crystal  system  theory  remark  result
short-circuited metal-ferroelectric-metal capacitor of P4mm PbTiO3(001) with SrO-terminated SrVO3(001) as the metal  t_FE = 17 cation layers, TiO2-terminated, cubic perovskite SrVO3 strained to the FE lattice, sharp interfaces, single domain  r2SCAN+rVV10  the same calculation in HSE06 missed its lab check; sensitive to spin; carriers spilled into the film in r2SCAN+rVV10, so barriers and fields reflect a pinned band edge, not the interface  n-type SBH (polarization away from the interface) 0.85 eV; φ_Bn at the interface where P points from the film into the electrode -0.52 eV; φ_Bp at the interface where P points from the electrode into the film 1.11 eV; hole barrier height for polarization directed toward the interface 2.48 eV
fluorinated α-Al2O3(0001) with 15.3 F/nm²  ligand transfer F* + BCl3 → Cl* + BFCl2, which hands Cl to a top Al atom (originally bonded to 3 O and 3 F), 1.37 nm² supercell  HSE06-D3(BJ)//r2SCAN+rVV10  not checked against measurements; a surface atom is also pulled from its site; the product has a lower form  energy of reaction between the separated reactants and the separated products 2.16 eV; ΔE_des of the gaseous product 0.44 eV
vacant oxygen site near the boundary between amorphous Al2O3 and the (-201) face of β-phase Ga2O3  0.7 Å into the amorphous Al2O3 from interface 2, total charge 0, reaction: the O vacancy + H2 → 2 H on its cations  r2SCAN+rVV10  one path at one site in one model; not checked against measurements  initial-state energy on the reaction path, measured from the bare neutral site and isolated H2 1.54 eV; E_TS − E(site⁰) − E(H2, gas) 1.79 eV; energy change from the isolated neutral site and gaseous H2 to the final state 0.03 eV
non-crystalline In–Ga–Zn oxide with [In]:[Ga]:[Zn] = 2:1:2  O atom (bonded to 2 In and 2 Zn; 2.80 Å from the defect) (the lower in shift of 2 such) at an O vacancy (charge +2; the missing O was bonded to 1 Ga and 3 Zn; nearest metals Ga at 1.8 Å, Zn at 2.0 Å, Zn at 2.2 Å, Zn at 2.7 Å and In at 3.6 Å)  r²SCAN  not checked against measurements; a learned potential made the glass; without the cell's charged background, about 0.2 eV higher per unit of positive charge; with the core hole its sign may differ  initial-state ΔBE(O 1s) vs. the O mean in the defect-free film 0.27 eV; ΔE_B(O 1s, initial state) with respect to the same site in the defect-free cell 0.21 eV
gaseous HfCl3(NiPr2)  name: trichloro(diisopropylamido)hafnium  B2GP-PLYP-D3(BJ)//ωB97X-D3(BJ)  not checked against measurements  VIE 8.76 eV; AIE 8.27 eV; EA_ad 0.49 eV; vertical detachment energy of the anion 1.45 eV
4H-silicon carbide  substitutional B impurity at the C site adjacent to the O interstitial, 4H polytype, charge +2, spin 1/2, on the quasi-cubic site of C, about Cs symmetry, nucleus: C with 4 Si at 1.84 to 1.90 Å, 2.81 Å from the atom with the most spin, mean of 2 alike  HSE06  -  principal ¹³C hyperfine coupling constant of smallest magnitude 4.52 MHz; ¹³C hyperfine tensor eigenvalue with the second-largest absolute value 4.81 MHz; largest-magnitude principal value of the ¹³C hyperfine tensor 20.3 MHz; core contribution to A_iso(¹³C) -5.54 MHz
[FeF2(H2O)4]+ + F- = [FeF3(H2O)3] + H2O (aqueous)  -  PBE0-D3(BJ)/SMD//B3LYP-D4 with 12 explicit outer waters  the same calculation in ωB97M-V/SMD missed its lab check; the method's mean absolute error on like measurements is 2.2 log units  base-10 logarithm of the binding constant K at 25 °C 2.4
isolated P⁰–Fe⁰ atom pair  most stable electronic state found, E = 0 for the dissociated atoms  scalar-relativistic ωB97M-V  not checked against measurements  interatomic potential at 1.8 Å -0.877 eV; interatomic potential at 2 Å -1.602 eV
gas-phase dissociative ionization e⁻ + Rh(acac)(C4H6) → Rh(C4H6) + acac⁺ (rearranged) + 2 e⁻  acac: acetylacetonato, ligand: butadiene  ωB97M-V//ωB97X-D3(BJ)  not checked against measurements  thermodynamic threshold (T = 0 K) 12.51 eV
bare Mo(110) surface  reaction InMe3 → InMe2* + Me* (dissociative adsorption), 1.12 nm² supercell  r2SCAN+rVV10  other bonds change too  zero-point energy correction to the reaction energy from the separated reactants to the product -0.06 eV
gas-phase dissociative ionization e⁻ + Mg(OH)(OEt) → Mg(OEt) + OH⁺ + 2 e⁻  -  r2SCAN-D4//ωB97X-D3(BJ)  not checked against measurements  thermodynamic threshold (T = 0 K) 17.42 eV
3-atom Cu cluster on Si(100)-(2×1):H with one H on each dimer atom  lowest-energy isomer identified, without surface reaction  rev-vdW-DF2  the same calculation in r2SCAN+rVV10 missed its lab check; rests on an intact structure that is metastable against reacting with the surface; the flat form isn't level  energy per atom above the bulk-metal reference 1.37 eV; cohesive energy per atom of the adsorbed cluster, including its bonding to the surface, vs. free atoms (positive = bound) 2.23 eV